Computed values

Task: estimate the PBEsol result for Ti1 V2 (Fd-3m, cubic) (lattice fixed to that of HfV2).
Answer: net magnetic moment μ 0.41 μ_B/atom

Q: What does PBEsol give for O6 Pb1 Sn1 Ti2 (P4/mmm, tetragonal)?
A: The E_f is -2.32 eV per atom.

In the lab, ZnGeN2 (Pna21) shows a band gap of 3.4 eV (vapor-liquid-solid grown, photoluminescence).
Q: What does PBEsol0 give for zinc germanium nitride (ZnGeN2) (R3m, rhombohedral) (biaxial ε∥ = +1.6%, (0001) plane)?
A: The calculated electronic band gap is 1.10 eV.

Q: What does PBE give for hafnium silicate (HfSiO4) (P21, monoclinic)?
A: The calculated lowest direct bandgap is 4.982 eV.

Task: estimate the r2SCAN result for B1 In2 Sb3 (Imm2, orthorhombic).
Answer: average volume per atom 28.7 Å³ per atom

Q: What does PET-OMAD-S (machine-learned potential) give for Ag1 Ga6 Ir1 (P-6m2, hexagonal)?
A: The average volume per atom is 17.0 Å³ per atom.

Q: What does PBE+U give for As2 Co2 O7 Rb2 (Imm2, orthorhombic)?
A: The unit cell dimension a is 5.652 Å, the cell length b is 9.613 Å and the c lattice constant is 9.395 Å.

Task: estimate the PBEsol result for potassium hexabromoosmate (K2OsBr6) (Fm-3m, cubic) (+2% strain along [001], no Poisson relaxation).
Answer: density of states N(E) averaged over approximately EF ± 0.2 eV 0.537 states/eV per atom, spin polarisation near the Fermi level -96.47 %, largest on-site spin moment 1.398 Bohr magnetons, energy relative to the unstrained structure 0.734 meV/atom and σ (uniaxial, tension positive) 0.414 GPa